Simulation summary

Within r²SCAN, hexagonal Pt3Hg2Ga (P6/mmm, no. 191) is found to have an average volume per atom of 20 Å³/atom. Within r2SCAN+rVV10, orthorhombic RbInGa2F8 (Pmmn, no. 59) is found to have an average volume per atom of 14 Å³/atom. hexagonal Ti3SiN2 (P63/mmc, no. 194) was studied in r²SCAN, where its average volume per atom equals 11 Å³/atom. orthorhombic chromium(III) tantalate (Pbcn, no. 60) was studied in r²SCAN, where its average volume per atom equals 11 Å³/atom. Within r²SCAN, orthorhombic V4B11 (Cmmm, no. 65) (no spin) is found to have an average volume per atom of 8 Å³/atom. Within r2SCAN+rVV10, monoclinic PbTiO4 (P2/c, no. 13) is found to have an average volume per atom of 12 Å³/atom. Within r2SCAN+rVV10, tetragonal GaGe2Bi (I-42d, no. 122) is found to have an average volume per atom of 27 Å³/atom. trigonal W6PoSe6S5 (P31m, no. 157) was studied in r2SCAN+D4, where its average volume per atom equals 20 Å³/atom. monoclinic Nb3WSe8 (Cm, no. 8) was studied in r2SCAN+rVV10, where its average volume per atom equals 22 Å³/atom. triclinic Ag6Al5Si6BO24 (P1, no. 1) was studied in HSE, where its average volume per atom equals 13 Å³/atom. Within r2SCAN+rVV10, rhombohedral RbY21Ni14Si14Cl14 (R-3, no. 148) is found to have an average volume per atom of 23 Å³/atom. Within r²SCAN, tetragonal Pd2Bi (I4/mmm, no. 139) is found to have an average volume per atom of 19 Å³/atom. monoclinic CoGeTe (Pc, no. 7) was studied in r²SCAN, where its average volume per atom equals 18 Å³/atom. Within r2SCAN+rVV10, orthorhombic SnGeSe2 (Pmc21, no. 26) is found to have an average volume per atom of 25 Å³/atom. orthorhombic PdTi11O24 (Pmmm, no. 47) was studied in r2SCAN+U, where its average volume per atom equals 10 Å³/atom. tetragonal TiAg2Al5 (P4/nmm, no. 129) was studied in r²SCAN, where its average volume per atom equals 16 Å³/atom.